Calculated properties

At the r²SCAN level, Na2ZrTeS2 (space group C2/m) shows an effective mass of electrons at an angle of 3° to the crystallographic a axis of 0.60 mₑ, a conduction-band effective mass at 3° from the normal to the (001) plane of 1.5 mₑ and an electron effective mass along the b axis of 3.3 mₑ.
At the r2SCAN+rVV10 level, RbPrSiTe4 (space group P2_1/m) shows an electron effective mass along the b axis of 0.39 mₑ, an effective mass of electrons at an angle of 4° to the crystallographic a axis of 0.67 mₑ and a conduction-band effective mass at 4° from the normal to the (001) plane of 6.3 mₑ.
According to r2SCAN+U, CrTa2O6 (space group C2/m) has an a-axis electron effective mass of 2.6 mₑ, an electron effective mass along the b axis of 4.1 mₑ and a conduction-band effective mass normal to the (001) plane of 12 mₑ.
According to r2SCAN+U+rVV10, Tl2MnBrCl3 (space group Immm) has an a-axis electron effective mass of 0.35 mₑ, an electron effective mass along the b axis of 0.57 mₑ and an effective electron mass in the c direction of 23 mₑ.
According to r2SCAN+rVV10, Li3Pm2DyTe6 (space group C2/m) has an electron effective mass along the b axis of 0.36 mₑ, an a-axis electron effective mass of 0.36 mₑ and a conduction-band effective mass normal to the (001) plane of 0.45 mₑ.
According to r²SCAN, K2CaPu3O12 (space group C2/m) has an electron effective mass along the b axis of 2.5 mₑ and an effective mass of electrons at an angle of 11° to the crystallographic a axis of 16 mₑ.
At the r2SCAN+U level, Sr2MnTaO6 (space group C2/m) shows an effective electron mass in the c direction of 0.41 mₑ and an electron effective mass along the b axis of 0.43 mₑ.
According to r²SCAN, Li3AgPu2S6 (space group C2/m) has a me* (14° from [10−1]) of 4.1 mₑ, an electron effective mass along the b axis of 11 mₑ and a me* (15° from [101]) of 16 mₑ.
According to r²SCAN, Na4Ca2TiP4 (space group Cc) has a me* (21° from [101]) of 0.60 mₑ and an effective electron mass m*e (⊥ to that direction) of 1.1 mₑ.
At the r2SCAN+U level, K3LiCr2Cl9 (space group P-3m1) shows a mn* parallel to the (001) plane of 0.86 mₑ and an effective electron mass in the c direction of 1.6 mₑ.
At the r²SCAN level, PbBiSbO6 (space group P-31c) shows a mn* parallel to the (001) plane of 0.47 mₑ and an effective electron mass in the c direction of 0.58 mₑ.
According to r2SCAN+U, Rb2TlNiF6 (space group R-3) has a mn* parallel to the (001) plane of 0.90 mₑ and an effective electron mass in the c direction of 1.9 mₑ.
At the r2SCAN+rVV10 level, Sc2H2Br3Cl (space group P3m1) shows a mn* parallel to the (001) plane of 3.7 mₑ and an effective electron mass in the c direction of 1.8 mₑ.
According to r2SCAN+rVV10, K2CeSnSe4 (space group P2/m) has an electron effective mass along the b axis of 14 mₑ.
At the r2SCAN+rVV10 level, RbMg2TlBi2 (space group P4mm) shows a mn* parallel to the (001) plane of 1.1 mₑ and an effective electron mass in the c direction of 0.15 mₑ.
At the r²SCAN level, Y3Ga5SnO14 (space group P321) shows a mn* parallel to the (001) plane of 0.40 mₑ and an effective electron mass in the c direction of 0.39 mₑ.
According to r2SCAN+U, Ba2CrF6 (space group Cmce) has an electron effective mass along the b axis of 6.6 mₑ, an effective electron mass in the c direction of 7.4 mₑ and an a-axis electron effective mass of 12 mₑ.
According to r2SCAN+rVV10, Rb3K2InCl6 (space group C2/m) has an electron effective mass along the b axis of 0.49 mₑ, an effective electron mass in the c direction of 0.73 mₑ and an effective electron mass along a* of 16 mₑ.
According to r²SCAN, Ba5ZrN4F2 (space group Amm2) has an electron effective mass along the b axis of 0.46 mₑ, an a-axis electron effective mass of 0.61 mₑ and an effective electron mass in the c direction of 1.3 mₑ.
At the r2SCAN+U level, Rb6ZnCoO5 (space group Cm) shows a me* (8° from [101]) of 0.41 mₑ, an electron effective mass along the b axis of 0.42 mₑ and a me* (6° from [10−1]) of 0.51 mₑ.
At the r²SCAN level, Sr2PdTiO6 (space group I4/m) shows a mn* parallel to the (001) plane of 0.26 mₑ and an effective electron mass in the c direction of 4.5 mₑ.
At the r2SCAN+rVV10 level, MnSb2S4 (space group C2/m) shows an electron effective mass along the b axis of 0.23 mₑ, an electron m* at 20° relative to the c axis of 0.48 mₑ and an effective mass of electrons in the [101] direction of 0.90 mₑ.
According to r²SCAN, K2SrZn2O4 (space group C2/m) has a conduction-band effective mass at 21° from the normal to the (001) plane of 0.33 mₑ, an effective mass of electrons in the [10−1] direction of 0.52 mₑ and an electron effective mass along the b axis of 0.53 mₑ.
According to r2SCAN+U, RaMnO2Br (space group Cmcm) has an effective electron mass in the c direction of 0.93 mₑ and an a-axis electron effective mass of 5.4 mₑ.
At the r2SCAN+rVV10 level, C12H8N4S4Zn (space group C2/c) shows an electron effective mass along the b axis of 4.1 mₑ and an effective electron mass in the c direction of 5.0 mₑ.
At the r2SCAN+rVV10 level, C16H17NO4SZn (space group P2_1) shows an effective mass of electrons at an angle of 2° to the crystallographic a axis of 6.4 mₑ.
At the r2SCAN+rVV10 level, BiInSn2Te5 (space group Cmc21) shows an effective electron mass in the c direction of 0.16 mₑ, an a-axis electron effective mass of 0.44 mₑ and an electron effective mass along the b axis of 7.1 mₑ.
At the r2SCAN+rVV10 level, (NH4)2C4N12 (space group C2/m) shows an effective electron mass along a* of 30 mₑ.
According to r2SCAN+U, LiCrV(P2O7)2 (space group P1) has an a-axis electron effective mass of 1.6 mₑ.
According to r²SCAN, CaZnSi2N4 (space group I-4) has a mn* parallel to the (001) plane of 0.35 mₑ and an effective electron mass in the c direction of 0.41 mₑ.
According to r2SCAN+rVV10, KPuTe4 (space group P4/nbm) has a mn* parallel to the (001) plane of 3.7 mₑ.
According to r2SCAN+U, MnTiTaO6 (space group P4_2nm) has a mn* parallel to the (001) plane of 15 mₑ and an effective electron mass in the c direction of 16 mₑ.